Simulation summary

formula	symmetry	system	method	remark	result
orthorhombic PbSr$_3$Te$_4$	No. 47	neutral H interstitial, 32-atom cell	r²SCAN	-	net μ$_{spin}$ per cell 1 Bohr magnetons; maximum atom-resolved spin moment 0.348 Bohr magnetons
monoclinic Y$_2$GeO$_5$	No. 15	substitutional As on the Ge site, 1 in 4	TM	-	net μ$_{spin}$ per cell 1 Bohr magnetons; maximum atom-resolved spin moment 0.206 Bohr magnetons
UCd2O5	C2/c	neutral U interstitial, 32-atom cell	PBEsol+U	-	net μ$_{spin}$ per cell 6 Bohr magnetons; maximum atom-resolved spin moment 1.454 Bohr magnetons
CuPbAsS3	Pmn21	neutral As-on-S antisite (site 4 of 4), 24-atom cell	LDA	doubtful: the moment doesn't fit the electron count, so bands are partly filled on this k-mesh	net μ$_{spin}$ per cell 0.884 Bohr magnetons; maximum atom-resolved spin moment 0.320 Bohr magnetons
trigonal PdLi$_2$Br$_6$	No. 162	neutral Li monovacancy, 27-atom cell	rVV10	-	net μ$_{spin}$ per cell 0.999 Bohr magnetons; maximum atom-resolved spin moment 0.115 Bohr magnetons
trigonal Zn$_6$Se$_5$Te	No. 156	substitutional Cl on the Se site (site 1 of 5), 20% Cl	DD-RSH-CAM	doubtful	net μ$_{spin}$ per cell 0.125 Bohr magnetons; maximum atom-resolved spin moment 0.045 Bohr magnetons
NaYCoWO6	P21	neutral Y-on-Na antisite, 40-atom cell	r2SCAN+rVV10	-	net μ$_{spin}$ per cell 10 Bohr magnetons; maximum atom-resolved spin moment 2.470 Bohr magnetons
CsRbHgTe	F-43m	Sb substituting for Te, 1 in 8	r²SCAN	-	net μ$_{spin}$ per cell 1 Bohr magnetons
tetragonal PtFeHf$_2$Sb$_2$	No. 122	neutral Hf antisite on the Fe site, 24-atom cell	PBEsol+SOC	doubtful: the moment doesn't fit the electron count, so bands are partly filled on this k-mesh	net μ$_{spin}$ per cell 3.43 Bohr magnetons; maximum atom-resolved spin moment 0.865 Bohr magnetons; max. abs. orbital moment on a single atom 0.065 Bohr magnetons
α-V$_2$Cu$_3$O$_8$	No. 2	substitutional Nb on the vanadium site, 1 in 4	r²SCAN	-	net μ$_{spin}$ per cell 6 Bohr magnetons; maximum atom-resolved spin moment 0.698 Bohr magnetons
rhombohedral ZnGaInO$_4$	No. 160	substitutional Nb on the Ga site, 1 in 4	r2SCAN+rVV10	doubtful: the moment doesn't fit the electron count, so bands are partly filled on this k-mesh	net μ$_{spin}$ per cell 1.284 Bohr magnetons; maximum atom-resolved spin moment 0.654 Bohr magnetons
Ni3V2O8	Cmce	Bi substituting for Ni (site 1 of 2), 1 in 6	r²SCAN	-	net μ$_{spin}$ per cell 9 Bohr magnetons; maximum atom-resolved spin moment 1.618 Bohr magnetons